DFT results

LiPr2OsO6 [P21/c] / DFT-r2SCAN / mean phonon frequency (Li): 334 cm-1 / mean phonon frequency (Pr): 134 cm-1 / mean phonon frequency (Os): 192 cm-1 / mean phonon frequency (O): 419 cm-1
FeSc₂SnO₆ (iron scandium tin oxide) [P1, triclinic], temp. 300 K / r²SCAN+U / frequency below which heat is carried (50%): 69 cm-1 / frequency below which heat is carried (90%): 174 cm-1